DFT results

* freestanding (110)-oriented monoclinic ZrO2 (P21/c) thin film with a thickness of 8 cation layers, adsorbate density 1 HCl/39 Å² on each face: one-shot HSE06 on r2SCAN+rVV10 orbitals and geometries (remark: this method missed its lab check; sensitive to the arrangement of H; the k-mesh can miss a band edge) ionisation potential from the bulk valence band maximum averaged over the two faces 8.87 eV